DFT results

Compound  Space group  Case  Functional  Remark  Result
α-cristobalite SiO2(101) with 4.9 single silanols per nm²  -  reaction O-SiH3* + N2H4 → O-SiH2(NHNH2)* + H2 (co-reactant's ligand exchange; following O-H* + SiH3(NiPr2) → O-SiH3* + HNiPr2; the grafted Si is bonded to one O of the surface), 1.63 nm² cell  transition-state theory on r2SCAN+rVV10  this method missed its lab check on barriers; a higher saddle may lie on the way  log10 of the reaction rate per free site in s⁻¹ from the gas at 1 Torr and 200 °C -3.7; log10 of the reaction rate per free site in s⁻¹ from the gas at 1 Torr and 300 °C -3.1; log10 of the reaction rate per free site in s⁻¹ from the gas at 1 Torr and 400 °C -2.6; base-10 logarithm of the rate constant (s⁻¹) at 100 °C, with the adsorbed state as the initial state -4.9; base-10 logarithm of the rate constant (s⁻¹) at 200 °C, with the adsorbed state as the initial state -1.4; base-10 logarithm of the rate constant (s⁻¹) at 300 °C, with the adsorbed state as the initial state 0.9
gaseous NF2Cl⁺  -  doublet, cation of: chlorodifluoroamine  ωB97X-D3(BJ)  -  stockholder (Hirshfeld) charge on N 0.28 e; Hirshfeld partial charge on each fluorine atom 0.14 e; stockholder (Hirshfeld) charge on Cl 0.43 e; Hirshfeld spin population on the N atom 0.52; Hirshfeld spin population per F atom 0.12; Hirshfeld spin population on the Cl atom 0.23
bare (110) surface of rutile TiO2  -  ligand transfer O* + Hacac → O-H* + acac*, which hands acac to a top Ti atom (originally bonded to 5 O), 1.15 nm^2 surface supercell  r2SCAN+rVV10  sensitive to the slab's thickness  interatomic O-Ti distance in the activated complex (bond made by the reaction) 2.06 angstrom; interatomic H-O distance in the activated complex (bond made by the reaction) 1.77 angstrom; hydrogen-oxygen distance in the transition-state geometry, for the bond that breaks 1.00 angstrom; lower bound on the imaginary frequency of the first-order saddle point 143 cm^-1
tetragonal Be12Mo  I4/mmm, tetragonal  r2SCAN-relaxed structure  LAK + Boltzmann transport with a constant mean free path  the same calculation in r2SCAN missed its lab check; the mean Hall coefficient's sign depends on the scattering that is assumed  ordinary RH (B ∥ a, B → 0, 295 K) -0.961 ×10⁻¹⁰ m³/C; 295 K low-field ordinary Hall coefficient (B along c, electrons negative, holes positive) -1.32 ×10⁻¹⁰ m³/C; ordinary ⟨RH⟩ (295 K, B → 0, orientation average) -1.08 ×10⁻¹⁰ m³/C
the reaction CH3CCHC* → CH2CCHC* + H* on Ni/Si-terminated NiSi(111)  -  -  optB88-vdW//rev-vdW-DF2  the same calculation in rev-vdW-DF2 missed its lab check  activation energy (Ea) relative to the adsorbed reactant state 1.42 eV
gas-phase reaction AlMe2(NHtBu) → AlMe2 + NHtBu  -  -  ωB97M(2)//PBE0-D3(BJ)  not checked against measurements  BDE at 298 K 433.4 kJ/mol
two layers of pseudomorphic Ni on Co(0001)  -  -  r2SCAN+rVV10  the added element's arrangement is assumed  vacuum work function 4.99 eV
elementary step CH2CHCH2* + O* → CH2CHCH* + OH* on Mo(110)  -  -  RPBE//rev-vdW-DF2  not checked against measurements  reaction energy with each species adsorbed separately 0.76 eV
SiBr2Cl2* → SiBr2Cl* + Cl* on the Si-terminated tetragonal MoSi2(112) surface  -  -  rev-vdW-DF2  this method missed its lab check  activation energy (Ea) relative to the adsorbed reactant state 0.67 eV; Ea,app (from the gas-phase reactant) 0.18 eV
aqueous species Cu(C3H5O3)(H2O)4⁺  -  octahedral, doublet, ligand bound by 1 alcohol OH and 1 carboxyl O, protonated at coordinated alcohol O; ligand, in any protonation state: L-lactate  ωB97M-V/SMD//B3LYP-D4 with no outer waters  -  Cu–O(carboxy) WBI 0.26; Wiberg bond order from Cu to the ligand's alcohol OH 0.16; minimum Cu–water Wiberg bond order 0.07; largest Cu–water Wiberg bond order 0.17
beta-silicon nitride  -  carbon–hydrogen complex (C_{Si}–H_{i}), lowest-energy structure taken separately for each charge  DFT-r2SCAN  not checked against measurements  relaxation volume at charge +1, Fermi level at the top of the valence band -2.9 Å^3; relaxation volume ΔV_rel of the +1 charge state, Fermi energy at the conduction band edge -0.6 Å^3; formation energy shift per percent of tensile biaxial (001) strain, q = +1, at EF = EV -76 meV/%; strain sensitivity of the defect formation energy under [100] uniaxial tensile stress, signed minimum over orientations (q = +1, Fermi level at VBM) -76 meV/%; formation energy change per unit tensile strain under [100] uniaxial stress, highest value over orientations, q = +1, EF at the valence band maximum 77 meV/%
clean Cu(111) surface  -  surface Cu atom (bonded to 9 Cu, and to S of the adsorbate; 0.1 Å above the adsorbate-free surface's top heavy atom; one of 4 alike) beside reacted Me2S2 (split into 2 × CH3S (on Cu)), adsorbed at a surface density of 1.14 × 10¹⁴ per cm²  r2SCAN ΔSCF on r2SCAN+rVV10 geometries  its lab check passed, but had no case like this; other products may be lower  Cu 2p3/2 binding energy (referenced to the Fermi level, calibrated to one measured line) 932.77 eV; Cu 2p3/2 relative binding energy (substrate line set to zero) -0.03 eV; initial-state term of ΔEB(Cu 2p3/2) relative to the substrate line 0.02 eV; final-state contribution to the Cu 2p3/2 core-level shift relative to the substrate peak -0.05 eV